Simulation summary

A Zn atom (bonded to 5 O; to 4 O without the defect; 3.46 Å from the defect) at interstitial H (charge -1; as H on metal; nearest metals Zn at 1.7 Å, In at 1.9 Å, Zn at 2.7 Å, In at 2.9 Å and Ga at 3.3 Å) in amorphous form of InGaZnO4 was studied in LAK on r²SCAN geometries (remark: such values missed their lab check; a learned potential made the glass; usually not the lowest form at this charge; includes a lasting rearrangement of the glass; the sign means little, as η is near 1), where its ⁶⁷Zn quadrupole coupling C_Q (eQV_zz/h) equals 12.7 MHz.

Within scalar-relativistic r²SCAN, a single gas-phase pair of neutral Sc and Au atoms (most stable electronic state found) is found to have a HOMO energy at 0.7 Å of -3.85 eV, a HOMO energy at 0.8 Å of -3.73 eV, a HOMO energy at 0.9 Å of -3.81 eV, a HOMO energy at 1 Å of -3.87 eV, a HOMO energy at 1.1 Å of -3.85 eV and a HOMO energy at 1.2 Å of -3.75 eV.

Within ωB97M-V//ωB97X-D3(BJ), gaseous CoH(CO)4 (name: tetracarbonylhydridocobalt) is found to have a Co 3d weight in the hole orbital created by vertical ionization of 66 %, a C 2p weight in the hole orbital created by vertical ionization of 15 %, an O 2p weight in the hole orbital created by vertical ionization of 11 %, a C 2s weight in the hole orbital created by vertical ionization of 5 % and an rms radius of the orbital vacated by ionization without geometry relaxation of 1.4 Å.

An O atom (neighbours In at 2.17 Å (which has 5 O), In at 2.18 Å (7 O), In at 2.23 Å (5 O), In at 2.32 Å (6 O); 2.79 Å from the defect) at an O vacancy holding one H (charge +1; as H on metal; the missing O was bonded to 3 In; nearest metals In at 2.1 Å, In at 2.2 Å, In at 2.3 Å, In at 3.5 Å and In at 3.8 Å) in amorphous 10:1:1 indium-gallium-zinc oxide was studied in LAK ΔSCF on r²SCAN geometries (remark: not checked against measurements; a learned potential made the glass; without the cell's charged background, about 0.2 eV higher per unit of positive charge), where its O 1s chemical shift in binding energy, referenced to the average of all O sites in the defect-free film equals 0.13 eV.

Within LAK on r²SCAN geometries, an In atom (bonded to 6 O; 2.87 Å from the defect) at an O vacancy holding one H (charge -1; as H on metal; the missing O was bonded to 3 In; nearest metals In at 1.5 Å, In at 2.1 Å, In at 2.4 Å, Zn at 2.4 Å and In at 3.6 Å) in amorphous In-Zn oxide (In:Zn = 2:1) (remark: such values missed their lab check, which had only other elements; a learned potential made the glass; it may ionize in a larger cell; metals trap two of the electrons, and in HSE06 such forms are almost never as stable as charge +1; includes a lasting rearrangement of the glass) is found to have an indium-115 quadrupolar coupling C_Q of -146 MHz.

cubic Rh3La4 in No. 220 (DFT-r2SCAN optimised crystal structure) was studied in PBEsol, where its average Fermi velocity equals 2.92 ×10⁵ m/s.

Within CCSD(T)//ωB97X-D3(BJ), the gas-phase dissociative ionization e⁻ + InMe(AsH3) → In(AsH3) + CH3⁺ + 2 e⁻ (remark: not checked against measurements) is found to have a thermodynamic threshold energy at 0 K of 12.13 eV.

Within ωB97M-V/SMD//B3LYP-D4, aqueous Ti–N bond scission via acid hydrolysis with H3O⁺ in a Ti(OH)3-NHTi(OH)3 cluster representing the oxidized surface of titanium nitride (reactants plus 3 explicit H2O, etchant conc. 1 M, hydrolysis route) (remark: this method missed its lab check; the change with temperature is unreliable; the metal has fewer neighbors than in many solids, so may react far more easily than its film; the metal may hold too few waters; ωB97M-V's barriers on metals are below measured ones; forms with a further bridge, which can be much lower, were left out) is found to have a Gibbs free energy barrier at 80 °C (largest rise from the reactants or any preceding minimum) of 22.4 kJ mol⁻¹, a log10 of the Eyring rate constant per bond (s⁻¹) at 80 °C and 1 M etchant of 9.6, a Gibbs free energy barrier at 160 °C (largest rise from the reactants or any preceding minimum) of 19.7 kJ mol⁻¹ and a log10 of the Eyring rate constant per bond (s⁻¹) at 160 °C and 1 M etchant of 10.6.

Si-doped t-HfO2 (P42/nmc, 12.5% Si on cation sites) (no applied stress, one SQS realization with cell contents Hf28Si4O64) was studied in HSE06 (remark: not checked against measurements; the tetragonal cell is distorted, and is tetragonal only on average), where its shortest lattice parameter of the pseudocubic cell equals 5.011 Å, its intermediate pseudocubic lattice constant equals 5.047 Å and its longest pseudocubic lattice parameter equals 5.251 Å.

The reaction MoO2Cl2 → MoO2Cl* + Cl* at a full inhibitor layer of ethanol (bound by EtOH → C2H5O* + ½ H2; 4.7 per nm²) on bare Cu(111) (1.48 nm² cell) was studied in rev-vdW-DF2//r²SCAN+rVV10 (remark: not checked against measurements), where its energy of the transition state with respect to the separated reactants equals -1.42 eV, its Ea from the adsorbed state equals -0.05 eV, its change in transition-state energy due to the inhibitor (inhibited − uninhibited, most favorable site on each) equals -0.67 eV and its adsorbed-product state energy with respect to the isolated reactants equals -1.59 eV.

Within r²SCAN-D4//ωB97X-D3(BJ), the gas-phase insertion SiH4 + GeH2 → GeH3SiH3 (remark: the same calculation in ωB97M-V missed its lab check on activation energies) is found to have a 298 K activation enthalpy for the singlet channel measured from the separated-reactant asymptote of -46.0 kJ mol⁻¹.

Within r²SCAN, vacancy-mediated nitrogen diffusion on the oxygen sublattice in monoclinic zirconium(IV) oxide in No. 14 (path: the lowest for long-range travel within one plane, charge +1) (remark: a rival form or path lies close; not checked against measurements) is found to have a migration energy Em at ΔV/V0 = -1.5% (hydrostatic) of 2.047 eV, a migration energy Em at ΔV/V0 = +1.5% (hydrostatic) of 2.147 eV, an Em at -2% biaxial (001) in-plane strain of 2.174 eV, an Em at +2% biaxial (001) in-plane strain of 1.996 eV, a diffusion barrier under uniaxial [100] loading, strain -1% of 2.099 eV and a diffusion barrier under uniaxial [100] loading, strain +1% of 2.110 eV.

Ta(CH3O)4* → Ta(CH3O)3* + CH3O* on Al-terminated Al3Ta(110) was studied in optB88-vdW//rev-vdW-DF2 (remark: this method puts whole depositions too far uphill), where its reaction energy E_rxn, non-interacting separate adsorbates equals 0.36 eV.

Within r²SCAN, interstitial Mg at the Lomer edge dislocation in Si in Fd-3m (Burgers vector 1/2⟨110⟩, line along ⟨110⟩, glide plane (001), core structure: 5/7 ring, one defect per 15.4 Å of line) (remark: this method missed its lab check; the crystal between the cell's cores is strongly sheared) is found to have a segregation energy to the dislocation with EF at VBM + 0.21 eV, sign chosen so that positive means attraction of 0.89 eV and a segregation energy to the dislocation with EF at VBM + 0.54 eV, sign chosen so that positive means attraction of 1.37 eV.

Within r²SCAN, chlorine atom replacing aluminum at the Σ3 [1-10](112) symmetric tilt grain boundary in RhAl of CsCl type (solute on the roomiest Al site, 0.87 nm² of boundary per solute atom) (remark: not checked against measurements) is found to have an energy of the segregated solute minus that of the solute on a substitutional site in bulk RhAl of -0.75 eV.

Ni3Sn-type Rh3Mo (no grain boundaries, completely diffuse surface scattering, orientation average) was studied in r²SCAN + a Boltzmann size-effect model (remark: not checked against measurements; its bulk resistivity comes from a calculation that missed its lab check), where its resistivity of a 5 nm wide square wire at 295 K equals 39.7 μΩ-cm, its resistivity of a 10 nm wide square wire at 295 K equals 29.7 μΩ-cm, its resistivity of a 20 nm wide square wire at 295 K equals 24.6 μΩ-cm and its resistivity of a 50 nm wide square wire at 295 K equals 21.6 μΩ-cm.